Crystal	Symmetry	Theory	Remark	Energy of mixing from NiCu2 and NiAg2 in the I4/mmm structure [meV/atom]
AgCu<sub>3</sub>Ni<sub>2</sub>	Amm2	r2SCAN+rVV10	doubtful: it includes the strain energy of another functional's geometry	47.95